DFT results

Within GAM, a Hg(Ga) center (5-fold site) in intermetallic Ca₂CuGa₃Al₄ (#21) (1 in 9) is found to have an energy of substitution of 0.93 eV.
Within r2SCAN meta-GGA, an Al(Sn) center in PbSnO₃ (lead tin oxide) (#148) (1 in 8) is found to have a lattice parameter a of 5.393 Å, a unit-cell parameter c of 20.02 Å, a mean dopant–neighbour distance over the 6 closest atoms of 1.931 Å and a relative change in volume per atom of -3.416 %.